Computed values

Formula & Symmetry & Case & Functional & Remark & Result \\
\hline
the aqueous cleavage of the Ti-N bond of Ti(NH2)3-NHTi(NH2)3 (a cluster model of a nitrogen-rich nitride of Ti) by water & - & 3 further explicit waters, in pure water, hydrolysis & PBE0-D3(BJ)/SMD//B3LYP-D4 & this method missed its lab check; the metal has fewer neighbors than in many solids, so may react far more easily than its film; the metal may hold too few waters; ωB97M-V's barriers on metals are below measured ones; forms with a further bridge, which can be much lower, were left out & decadic logarithm of the Eyring–Polanyi rate per bond in s⁻¹ at 25 °C in neat water 8.2 \\
O_i in a-In-Ga-Zn-O (In:Ga:Zn = 1:1:4) & - & mean over sites & DD-PBE0 + transition-state theory with r²SCAN prefactors & a learned potential made the glass; not checked against measurements; it may sooner change its charge at most sites; a lower hop is often missed & decimal logarithm of the lowest-barrier hop rate per second for the O–O dimer bond shifting to another pair of O, charge 0, at 100 °C -6.4; decimal logarithm of the lowest-barrier hop rate per second for the O–O dimer bond shifting to another pair of O, charge 0, at 250 °C -0.8; decimal logarithm of the lowest-barrier hop rate per second for the O–O dimer bond shifting to another pair of O, charge 0, at 400 °C 2.4 \\
4H-SiC & - & As_i, 4H polytype, neutral, 1 unpaired electron, 1e20 defects/cm³, averaged over directions & HSE06 (partly with r²SCAN force constants) + T-matrix and Boltzmann transport & the same calculation in r2SCAN missed its lab check; leaves out scattering by the defect's spin or reorientation; from a small supercell, whose images affect the defect strongly & 200 K lattice thermal conductivity 227 W m-1 K-1; 400 K lattice thermal conductivity 111 W m-1 K-1; 600 K lattice thermal conductivity 78.4 W m-1 K-1 \\
bare RuAl(110) & - & surface Al atom (bonded to 6 Ru and 2 Al, and to Ru of the adsorbate; 0.1 Å below the adsorbate-free surface's top heavy atom; one of 2 alike) beside intact adsorbed RuCp2, coverage 1.00 per nm² & r²SCAN ΔSCF on r²SCAN+rVV10 geometries & its lab check passed, but had no case like this; partly dissociated, with a bond stretched by over 18%; at best metastable, as a reacted form is lower & Al 2p3/2 core-level shift with respect to the substrate line 0.09 eV; Al 2p3/2 XPS shift due to initial-state effects, measured from the substrate's own peak 0.23 eV; ΔBE_final(Al 2p3/2) vs. substrate peak -0.14 eV \\
monoclinic ZrO2 & - & N_O–N_O complex, in its lowest form at each charge & r²SCAN & not checked against measurements & relaxation volume (charge state +4, electron reservoir at the VBM) 6.5 Å^3; charge-state +4 relaxation volume, Fermi level pinned to the conduction band edge 7.0 Å^3; biaxial strain coefficient of the formation energy ((001) plane, tensile strain positive) in charge state +4, Fermi energy at the valence-band maximum -64 meV/%; slope of defect formation energy vs. tensile strain, uniaxial stress along [100], charge +4, Fermi level at the valence band edge 69 meV/% \\
Si(100)-(2×1), with one NH2 and one H on each dimer, and every NH2 on the same side of the row & - & etch step (*Si)2(*SiH)Si(NH2) + HF(g) + HF(g) → (*Si)2(*SiH)SiF + HF(g) + NH3(g) (HF replacing NH2, with a second HF as the proton's relay), 1.18 nm² cell & HSE06-D3(BJ)//r²SCAN+rVV10 with a CCSD(T) cluster correction & r2SCAN+rVV10 missed its lab check on barriers; a higher saddle may lie on the way; the saddle covers only a later part of the step & forward barrier from the adsorbed state 0.38 eV; saddle-point energy relative to the separated-reactant asymptote -1.05 eV; ΔE_overall (maximum of later-state minus earlier-state energy, incl. desorption) 0.65 eV \\
a shorted capacitor of polar (Pca21) HfO2 (001) between RuAl(110) electrodes & - & 8 cation planes thick, CsCl-type RuAl strained to fit the film, abrupt single-domain model, polarization counted from cubic fluorite & RPBE on r²SCAN+rVV10 geometries & not checked against measurements & normal component of the electric field within the film (negative if directed against the polarisation) 3.7 MV/cm \\
Si3Ge:B (P-4m2, [B] = 3.8×10²⁰ cm⁻³, 1.04% of Si sites) & - & ordered alloy, periodic array of neutral dopants, site beside 4 Si, at the undoped r2SCAN lattice, site symmetry -42m, no spin-orbit coupling & TASK on r²SCAN geometries & not checked against measurements; another form is close in energy, and other methods may prefer it & dopant-induced VB edge shift (host-core reference) 0.048 eV; VBM spectral weight 99 %; B contribution to the valence band maximum 1.1 %; ΔE_C on doping (host-core aligned) 0.016 eV; remaining spectral weight at the bottom of the conduction band 100 %; B character at the bottom of the conduction band 0.0 % \\
amorphous mixed oxide of indium, gallium and zinc in the atomic proportions 3:2:1 & - & In atom (bonded to 6 O at 2.12 to 2.40 Å), defect-free, quenched sample 3 & HSE06 on r²SCAN geometries & such values missed their lab check, which had only other elements; a learned potential made the glass & ¹¹⁵In C_Q 166 MHz \\
surface obtained by adding 13.1 O atoms per nm² to bare Ru(10-10) & - & recoil ejection of RuO from the surface, kick along the outward normal to the group RuO as a whole with ligands that it shared with its neighbours, which has 8 Ru-Ru, 2 Ru-O and 2 O-Ru bonds to the surface and whose Ru lies 1.59 Å below the highest atom, 0.92 nm² cell at 0 K, one trajectory after a recoil of 10.74 eV & r²SCAN molecular dynamics & - & greatest atomic displacement in the substrate at the instant the recoiling RuO escapes 0.68 Å \\
WCl5 on a fluorinated rutile TiO2(110) slab with 5.2 terminal and 5.2 bridging F per square nanometre & - & coverage 0.87 per nm², intact & HSE06-D3//r²SCAN+rVV10 & not checked against measurements; the program warned about an electronic state; a self-trapped state could be lower; the gap nearly closes, so it's sensitive to the cell and method; depends on the slab's thickness; the surface is metastable, as it has a lower form & E_ads (negative for stable adsorption) -0.97 eV \\
SiBrCH3* fragmentation step giving CH3* + SiBr* on an Mo(110) slab & - & - & harmonic transition-state theory on rev-vdW-DF2 & this method missed its lab check on barriers & log10(k_f/s⁻¹) at 200 °C 9.4; log10(k_f/s⁻¹) at 300 °C 10.0; log10(k_f/s⁻¹) at 400 °C 10.5 \\
the reaction Al(acac)I2* → AlI2* + acac* on Al/Cu-terminated θ-CuAl2(101) & - & acac: acetylacetonate & RPBE//rev-vdW-DF2 & the path may rise further; only an estimate, as no saddle converged; the top lies below the separated reactants or products & E_TS − E(gas-phase reactant) 0.47 eV \\
bare β-Ga2O3(010) & - & Si atom (in F3Si; bonded to 3 F, and to O of the surface) of reacted SiF4 (split into F3Si (on Ga and O) and F (on Ga)), coverage 0.73 per nm² & PBEsol ΔSCF on r²SCAN+rVV10 geometries & not checked against measurements; the surface is metastable, as it has a lower form; other products may be lower & E_B(Si 2p3/2) − E_B(Si 2p3/2 of Si bonded to 4 F in gas-phase SiF4) -1.65 eV \\
amorphous form of HfOF2 & - & ligand transfer F* + HCl → Cl* + HF, which hands Cl to a top Hf atom (originally bonded to 6 F), 1.39 nm² cell & ωB97M-V//r²SCAN+rVV10 & not checked against measurements; one site of one small amorphous model & initial-state adsorption energy E_ads (negative values indicate binding) -0.51 eV; E_rxn, isolated reactants to isolated products 0.25 eV; reaction energy to the adsorbed products, referenced to the separated reactants, excluding desorption -0.08 eV; product desorption energy 0.33 eV \\
post-abstraction complex for RhF6 + SiCl3 → RhF5 + SiCl3F (gas phase) & - & triplet & PW6B95-D3(BJ)//ωB97X-D3(BJ) & not checked against measurements & 298 K enthalpy referenced to the isolated reactants -520.5 kJ/mol \\
lone Nb adatom on stepped Ti(0001) at the B step (triangular microfacet) & - & - & transition-state theory on r²SCAN+rVV10 with PBEsol's prefactor & this method missed its lab check on barriers; the adatom is metastable, as it's lower once it enters or rearranges the surface & k_edge per path for hopping along the step foot (T = 25 °C) 1.5e+06 s⁻¹; k_edge per path for hopping along the step foot (T = 100 °C) 2.7e+07 s⁻¹; k_edge per path for hopping along the step foot (T = 250 °C) 7.5e+08 s⁻¹; k_edge per path for hopping along the step foot (T = 400 °C) 4.7e+09 s⁻¹ \\
bare amorphous Al2O3 substrate & - & surface O atom (bonded to 3 Al; 1.3 Å below the adsorbate-free surface's top heavy atom) beside intact adsorbed acetic acid, coverage 0.90 per nm² & HSE06 ΔSCF on r²SCAN+rVV10 geometries & one small patch, and a learned potential made the glass; at best metastable, as a reacted form is lower & O 1s binding energy (referenced to the vacuum level of the adsorbate-free surface, calibrated to one measured line) 537.31 eV; O 1s core-level shift with respect to the substrate line 0.48 eV \\
a-SiCN:H with 21 at.% H (modeled as Si46N32C26H28) & - & reaction Si-H + H2 → Si-H + H2 of one molecule with one Si-H bond, at one 1.46 Å bond picked as typical, with the attacked Si bonded to 1 H and 3 N, and the leaving H to 1 Si & r²SCAN+rVV10 & not checked against measurements; the glass is a bond-switching model; this glass's gap and easiest reactions may be those of defects & insertion energy of the intact molecule from the gas phase to a site beside the bond in the empty glass 0.10 eV \\
bare bixbyite Y2O3(111) surface & - & reaction Y(CH3COO)3* + 3 H* (on O) → Y vacancy holding 3 H + Y(CH3COO)3(g) at a top Y atom (originally bonded to 5 O), 1.94 nm² cell & rev-vdW-DF2//r²SCAN+rVV10 & not checked against measurements; a state may be metastable & energy cost of releasing the etch product from the surface into the gas phase 5.92 eV \\
cubic Rh & Fm-3m & Be_Rh & RPBE on r²SCAN geometries & not checked against measurements & solution energy of Be relative to bulk Be -0.39 eV \\
cubic Al & Fm-3m & H_i–V_Al complex & RPBE + defect scattering theory & - & residual resistivity per atomic percent in the dilute limit 2.01 μΩ cm per at.% \\
gaseous Hf(NMe2)3(OSiH3) & - & name: tris(dimethylamido)(siloxo)hafnium & G0W0@ωB97X-D3(BJ)//ωB97X-D3(BJ) & not checked against measurements & binding energy of occupied level 13, counted from the highest, with levels of like energy grouped 22.8 eV; binding energy of occupied level 14, counted from the highest, with levels of like energy grouped 27.0 eV; binding energy of occupied level 15, counted from the highest, with levels of like energy grouped 28.8 eV \\
surface reaction Si3H8_ad → SiH3SiHSiH3_ad + H_ad on Si-terminated NiSi2(111) in the presence of 15.6 coadsorbed Ni per nm² & - & 1.15 nm² cell & rev-vdW-DF2 & the barrier may be far too high, as the path may not begin at the reactant's lowest pose & stretched Si-H bond length in the TS geometry (bond breaking) 2.57 Å; ν_imag of the transition state (magnitude, slab frozen) 223 cm-1; total net Bader charge of the adsorbed species in the TS geometry -0.03 e; ZPE difference between transition state and initial state -0.01 eV \\